PBEsol+DMFT predicts that Pt6NiRu (I4/mmm, #139) has a max. long-lived d moment (PM state) of 0.533 μ_B, a largest instantaneous d-shell magnetic moment of 1.654 μ_B and a quasiparticle mass renormalization of 1.328.
PBEsol+DMFT gives Ni4N3 (I4/mmm, #139) a max. long-lived d moment (PM state) of 0.297 μ_B, a largest instantaneous d-shell magnetic moment of 1.284 μ_B and a quasiparticle mass renormalization of 1.655.
PBEsol+DMFT gives V2Er (P6/mmm, #191) a max. long-lived d moment (PM state) of 0.427 μ_B, a largest instantaneous d-shell magnetic moment of 2.007 μ_B and a quasiparticle mass renormalization of 1.404.
PBEsol+DMFT predicts that Fe14MnSi (Cmmm, #65) (+0.75% uniaxial strain along [100]) has a max. long-lived d moment (PM state) of 2.493 μ_B and a largest instantaneous d-shell magnetic moment of 2.942 μ_B.
PBEsol+DMFT gives Mn6S3SeTe2 (Cm, #8) a max. long-lived d moment (PM state) of 4.513 μ_B and a largest instantaneous d-shell magnetic moment of 4.557 μ_B.
PBEsol+DMFT gives In2CuCoNi2 (P3m1, #156) (-1.5% biaxial strain in the (0001) plane) a max. long-lived d moment (PM state) of 0.497 μ_B, a largest instantaneous d-shell magnetic moment of 1.439 μ_B and a quasiparticle mass renormalization of 1.630.
PBEsol+DMFT gives RhLuNaSb (F-43m, #216) a max. long-lived d moment (PM state) of 0.000 μ_B and a largest instantaneous d-shell magnetic moment of 1.129 μ_B.
PBEsol+DMFT gives Mn3Co4Ge (Fmmm) a max. long-lived d moment (PM state) of 3.362 μ_B and a largest instantaneous d-shell magnetic moment of 3.555 μ_B.
PBEsol+DMFT predicts that L21 AlCo2Nb (-1.5% uniaxial strain along [001], other dimensions held) has a max. long-lived d moment (PM state) of 0.525 μ_B, a largest instantaneous d-shell magnetic moment of 1.705 μ_B and a quasiparticle mass renormalization of 1.948.
PBEsol+DMFT gives Mo2TaN3 (R32, #155) a max. long-lived d moment (PM state) of 0.146 μ_B, a largest instantaneous d-shell magnetic moment of 1.684 μ_B and a quasiparticle mass renormalization of 1.108.
PBEsol+DMFT predicts that Co5FePt6 (Immm, #71) has a max. long-lived d moment (PM state) of 2.723 μ_B and a largest instantaneous d-shell magnetic moment of 2.905 μ_B.
PBEsol+DMFT gives TaCo2Si2 (I4/mmm, #139) a max. long-lived d moment (PM state) of 0.104 μ_B, a largest instantaneous d-shell magnetic moment of 1.335 μ_B and a quasiparticle mass renormalization of 1.212.